Al5RhRu4, (110)-oriented film, approximately 9 Å thick, {310} in cubic notation
functional: r²SCAN
D(E) averaged from about 0.2 eV below to about 0.2 eV above E_F: 0.775 states/eV per atom

Al4Cu3Mn(110) slab (space group P4/mmm), film thickness 8.2 Å
functional: r²SCAN
D(E) averaged from about 0.2 eV below to about 0.2 eV above E_F: 0.269 states/eV per atom
spin polarisation of the electronic states near the Fermi level: -28.72 %
maximum local spin moment: 3.870 μB

BaP4Pd2(100) slab (space group I4/mmm), film thickness 10.2 Å
functional: rVV10
D(E) averaged from about 0.2 eV below to about 0.2 eV above E_F: 0.228 states/eV per atom

D019 SnTi3(10-10) slab, film thickness 15.2 Å
functional: HSE06
D(E) averaged from about 0.2 eV below to about 0.2 eV above E_F: 0.801 states/eV per atom

FeSiTa(100) slab (space group Pnma), film thickness 9.2 Å
functional: r²SCAN
D(E) averaged from about 0.2 eV below to about 0.2 eV above E_F: 0.666 states/eV per atom
spin polarisation of the electronic states near the Fermi level: 11.24 %
maximum local spin moment: 2.571 μB

Mg2Ru2Sn, (100)-oriented film, ~10 Å thick, indexed on the ordered crystal's axes, outermost Mg replaced by Ag
functional: HSE06
remark: doubtful: the cells may be in different spin or electronic states, so their differences needn't come from the stated change
D(E) averaged from about 0.2 eV below to about 0.2 eV above E_F: 0.369 states/eV per atom

AlPt6Y2, (001)-oriented film, ~12 Å thick, indexed on the ordered crystal's axes, outermost Pt replaced by Pd
functional: AM05
D(E) averaged from about 0.2 eV below to about 0.2 eV above E_F: 0.373 states/eV per atom

Ni8Si2Zn(001) slab (space group Immm), film thickness 10.6 Å
functional: LDA
D(E) averaged from about 0.2 eV below to about 0.2 eV above E_F: 1.065 states/eV per atom

Pt8Ag (space group P-31m), (0001) surface, 13.6 Å film
functional: HSE06
remark: doubtful
D(E) averaged from about 0.2 eV below to about 0.2 eV above E_F: 1.043 states/eV per atom

CrMn3V4(110) slab (space group P4/mmm), film thickness 10.1 Å
functional: HSE06
D(E) averaged from about 0.2 eV below to about 0.2 eV above E_F: 0.521 states/eV per atom

O4PuSr (space group R-3m)
functional: LDA+U
remark: doubtful
D(E) averaged from about 0.2 eV below to about 0.2 eV above E_F: 0.280 states/eV per atom
spin polarisation of the electronic states near the Fermi level: 100 %

AsGaIn2P2(11-20) slab (space group P-3m1), film thickness 9.5 Å
functional: HSE06
D(E) averaged from about 0.2 eV below to about 0.2 eV above E_F: 0.228 states/eV per atom